First-principles data

DD-r2SCAN predicts that Pb on the Si site in alpha-quartz SiO2 (overall spin moment 0 μB when the defect charge is 0, 1 μB when it is -1) (remark: such values missed their lab check) has an E_rel (q = 0, from the q = -1 geometry) of 1.82 eV and an E_rel (q = -1, from the q = 0 geometry) of 1.52 eV.

r2SCAN meta-GGA predicts that an O atom (bonded to 4 In; 3.17 Å from the defect) at an O vacancy holding one H (charge +1; as H on metal; the missing O was bonded to 3 In; nearest metals In at 1.9 Å, In at 2.3 Å, In at 2.4 Å, In at 3.4 Å and In at 4.0 Å) in amorphous In2O3 (remark: not checked against measurements; a learned potential made the glass; without the cell's charged background, about 0.2 eV higher per unit of positive charge; with the core hole its sign may differ) has an initial-state O 1s core-level shift (CLS) from the mean O binding energy in the defect-free film of -0.25 eV and an O 1s binding energy shift in the initial-state approximation, relative to the same atom without the defect of 0.12 eV.

rev-vdW-DF2 gives a parallel bilayer of MoS2 midway between AbA BcB and AbA CaC stacking (at +2% biaxial strain, sites lettered from the bottom, anions in capitals) (remark: not checked against measurements; sensitive to the choice of valence shells) a relative energy with respect to AbA BcB stacking of 17.55 meV per unit cell and an interlayer separation measured between the facing planes of atoms of 3.109 Å.

r2SCAN-D4/SMD//B3LYP-D4 with no outer waters predicts that the aqueous conversion of [Co(NH3)(OH)(H2O)4]⁺ (octahedral, quartet) to [Co(NH3)(OH)(H2O)3]⁺ (trigonal bipyramidal, quartet) (balanced by liquid water) (remark: not checked against measurements; a structure keeps a stray imaginary mode) has a standard Gibbs energy change (ΔG°, 25 °C) of 2.5 kJ/mol.

HSE06 hybrid DFT predicts that m-phase Hf0.5Zr0.5O2 (P21/c) with a silicon content of 9.38% of all cations (fully relaxed Zr15Hf14Si3O64 supercell, one special quasi-random structure) (remark: not checked against measurements; the monoclinic phase is strongly distorted) has a smallest pseudocubic lattice constant of 5.084 Å, a middle pseudocubic lattice parameter of 5.108 Å and a longest cell edge in the pseudocubic setting of 5.357 Å.

transition-state theory on ωB97M-V//PBE0-D3(BJ) gives the gas-phase reaction BH2(iBu) → BH + isobutane (remark: not checked against measurements) a log10 of the HPL rate constant k∞ in s⁻¹ at 200 °C of -30.3, a log10 of the HPL rate constant k∞ in s⁻¹ at 300 °C of -22.6 and a log10 of the HPL rate constant k∞ in s⁻¹ at 400 °C of -17.3.

r2SCAN meta-GGA predicts that an O atom (bonded to 3 Ga at 1.85 to 1.93 Å) in amorphous mixed oxide of indium, gallium and zinc in the atomic proportions 1:3:2 (defect-free, melt-quenched sample 2) (remark: such values missed their lab check; a learned potential made the glass) has a nuclear quadrupole coupling constant C_Q of ¹⁷O of 6.19 MHz and a η_Q of 0.17.

PBE0-D3(BJ) gives gaseous OsO (remark: spin-orbit coupling is treated only roughly; a ground state's spin is unsure) an energy of the broken-symmetry singlet relative to the quintet of 13.8 kJ/mol and an E(S=1) − E(S=2) of 15.5 kJ/mol.

r2SCAN+rVV10 gives the etch step *Hf + *OH + HBr(g) → *Hf-Br + H2O(g) (HBr turning OH into H2O; once the site has reacted with 1 HBr) on clean amorphous HfO2 surface (A = 1.19 nm² per surface cell) (remark: not checked against measurements; a better way to the gas may need less; one patch of a glass that a learned potential made) a ΔE_des of the gaseous product of 0.87 eV.

PBE0-D3(BJ)//ωB97X-D3(BJ) gives the MoS2⁻ + O dissociation channel of electron attachment to an isolated MoOS2 molecule (remark: not checked against measurements) a reaction threshold energy from thermochemistry at 0 K of 3.02 eV.

a collision-limit estimate on ωB97M-V//PBE0-D3(BJ) with Lindemann falloff gives the gas-phase reaction SiCl3CH3 → SiCl2CH3 + Cl (remark: not checked against measurements) a log₁₀ k_ub (s⁻¹), upper bound at T = 300 °C and p(N2) = 100 Pa of -25.6.

scalar-relativistic r2SCAN predicts that the Fe + Pt system (two neutral atoms in free space) (spin-polarized (unrestricted), lowest state found) has a net number of unpaired electrons at 0.3 Å of 0.00, a net number of unpaired electrons at 0.35 Å of 0.00, a net number of unpaired electrons at 0.4 Å of 0.00, a net number of unpaired electrons at 0.45 Å of 0.00, a net number of unpaired electrons at 0.5 Å of 2 and a net number of unpaired electrons at 0.7 Å of 2.